I41md NbAs(103) on Fm-3m Mg2Si(111) / r2SCAN+rVV10 (remark: this method failed a lab check: work of separation) / ideal work of separation (W_sep) 1.05 J m⁻²
Ba2ZnAs2(010)/GdNbO4(110) interface / r2SCAN+rVV10 / ideal work of separation (W_sep) 1.07 J m⁻² / closest atomic contact across the interface 2.54 Å / interface dipole Δ 0.233 eV
SrCu2O2(100)/4H SiC(11-20) interface / r2SCAN+rVV10 / ideal work of separation (W_sep) 2.63 J m⁻² / closest atomic contact across the interface 1.69 Å / interface dipole Δ -2.71 eV
PtS(100)/InN(0001)A heterointerface / r2SCAN+rVV10 with HSE06 band edges / valence band offset (PtS relative to InN) 0.800 eV / conduction band offset (PtS relative to InN) 1.68 eV
In(001)/triclinic HfZrO4(001) [baddeleyite (001)] interface / r2SCAN+rVV10 / closest atomic contact across the interface 2.32 Å / interface dipole Δ -0.209 eV
P63/mmc Sm(0001) on R3m MoS2(0001) / r2SCAN+rVV10 (remark: this method failed a lab check: work of separation) / ideal work of separation (W_sep) 1.65 J m⁻²
In0.0625Al0.125Ga0.8125As–In0.6875Al0.25Ga0.0625As0.3125P0.6875 heterointerface, (001) orientation, at the in-plane lattice constant of GaAs / HSE06+SOC / conduction band offset (In0.6875Al0.25Ga0.0625As0.3125P0.6875 relative to In0.0625Al0.125Ga0.8125As) 0.0324 eV / valence band offset (In0.0625Al0.125Ga0.8125As relative to In0.6875Al0.25Ga0.0625As0.3125P0.6875) 0.274 eV / calculated bandgap of In0.0625Al0.125Ga0.8125As 1.36 eV / calculated bandgap of In0.6875Al0.25Ga0.0625As0.3125P0.6875 1.67 eV
BaTe2O6 (Cmcm, No. 63) / r2SCAN meta-GGA / net magnetic moment μ 0.0 μB/atom
Cd4Te2SeS (I-42m, No. 121) / derived from HSE06 and from an estimate of the branch point (r2SCAN) / shifted CNL position E_CNL − E_V 1.225 eV
SrFI/WS2 bilayer / r2SCAN+rVV10 / binding energy between the layers 12.2 meV Å⁻² / interfacial distance 3.67 Å / interface dipole Δ -0.0713 eV
Fe2B(101)/Cu2GeTe3(010) interface / r2SCAN+rVV10 / ideal work of separation (W_sep) 1.74 J m⁻² / closest atomic contact across the interface 2.04 Å / contact potential difference Φ(Fe2B) − Φ(Cu2GeTe3) -0.448 eV
CaAuGa (Pnma, No. 62) / r2SCAN meta-GGA / energy liberated by reaction with solid Al 0.39 eV per Al atom / first-step mass gain due to Al uptake 17.6 %
La4O4Se3(100)/Bi2O2Te(101) heterointerface / r2SCAN+rVV10 with HSE06 band edges / valence band offset (La4O4Se3 relative to Bi2O2Te) -0.629 eV / conduction band offset (La4O4Se3 relative to Bi2O2Te) 1.40 eV
bilayer of As2S3 / r2SCAN+rVV10 / out-of-plane interlayer force constant per unit area 56.5 GPa/nm / k_s 15.7 GPa/nm / vertical gap between the layers' outermost atomic centres 2.13 Å
ZnCdSe (37.5% Zn)–Cd0.0625Mg0.9375S0.4375Se0.5625 heterointerface, (001) orientation, at the in-plane lattice constant of InP / HSE06+SOC / conduction band offset (Cd0.0625Mg0.9375S0.4375Se0.5625 relative to Zn0.375Cd0.625Se) 0.992 eV / valence band offset (Zn0.375Cd0.625Se relative to Cd0.0625Mg0.9375S0.4375Se0.5625) 0.959 eV / calculated bandgap of Zn0.375Cd0.625Se 1.62 eV / calculated bandgap of Cd0.0625Mg0.9375S0.4375Se0.5625 3.57 eV
Ag(100)/Cu2HgSiTe4(001) interface / r2SCAN+rVV10 / closest atomic contact across the interface 2.64 Å / interface dipole Δ 0.186 eV